First-principles data

B-type NiSi2/Si (doping 2.4 × 10²⁰ cm⁻³) by PBE -> electron barrier 0.461 eV, work of separation 2.28 J/m², Fermi level's depth in the slab's own bands 0.00 eV, log10 of the n-type contact resistivity -8.74 Ω cm², log10 of the p-type contact resistivity -8.97 Ω cm²
calcium-first Sc3Si5 on silicon doped at 3 × 10²⁰ per cm³ (3/3 boron in atomic layer 2) by PBEsol interface lineup with HSE06 bulk band edges including spin-orbit coupling -> electron barrier 0.838 eV
CoSi2 on Si, type B, 1/3 P in plane 2, doped to 1.95 × 10²⁰ cm⁻³ by PBE -> electron barrier 0.0893 eV, work of separation 2.61 J/m², Fermi level's depth in the slab's own bands 0.00 eV, log10 of the p-type contact resistivity -8.22 Ω cm²